First-principles data

Calculations on C₂₀H₂₂O₆ (C2) with r²SCAN+rVV10 yield an electrons per atom (filled shells, C 2p) of 2.8, a band centre from the valence band top (filled shells, C 2p) of -4.54 eV, an electrons per atom (filled shells, H 1s) of 0.7, a band centre from the valence band top (filled shells, H 1s) of -5.15 eV, an electrons per atom (filled shells, O 2p) of 4.6 and a band centre from the valence band top (filled shells, O 2p) of -3.62 eV.
Calculations on CuGaO₂ (I-42d) with DFT-r2SCAN yield an electrons per atom (filled shells, Cu 3d) of 9.8, a band centre from the Fermi level (filled shells, Cu 3d) of -0.84 eV, an electrons per atom (filled shells, Ga 4s) of 0.5, a band centre from the Fermi level (filled shells, Ga 4s) of -8.40 eV, an electrons per atom (filled shells, Ga 4p) of 0.8 and a band centre from the Fermi level (filled shells, Ga 4p) of -6.25 eV.
With DFT-r2SCAN, we obtain for LaMgMnGe2 (I-4m2) an electrons per atom (filled shells, Ge 4s) of 1.5, a band centre from the Fermi level (filled shells, Ge 4s) of -9.02 eV, an electrons per atom (filled shells, Ge 4p) of 3.4 and a band centre from the Fermi level (filled shells, Ge 4p) of -2.91 eV.
Calculations on CsMgI₃ (P6₃/mmc) with r²SCAN+rVV10 yield an electrons per atom (filled shells, Cs 5p) of 6.0, a band centre from the valence band top (filled shells, Cs 5p) of -7.61 eV, an electrons per atom (filled shells, I 5p) of 5.7 and a band centre from the valence band top (filled shells, I 5p) of -1.46 eV.